Computed values

At the r2SCANh level, monoclinic HoTiTaO₆ (space group No. 14) (remark: without LO-TO splitting) shows a highest optical phonon frequency at Γ of 878 1/cm.